Simulation summary

- NaBa4B3N6 (space group Im-3m): AFQMC on cohesion (against r2SCAN) correction by AFQMC to the cohesive energy -0.08 eV per atom
- MgBe₂N₂ (space group P3̄m1): AFQMC on cohesion (against r2SCAN) correction by AFQMC to the cohesive energy -0.10 eV per atom
- MgGeTeO₆ (space group P3̄1c): AFQMC on cohesion (against r2SCAN) correction by AFQMC to the cohesive energy -0.02 eV per atom
- diamond-cubic Ge (space group Fd-3m): AFQMC on cohesion (against r2SCAN+rVV10) correction by AFQMC to the cohesive energy -0.04 eV per atom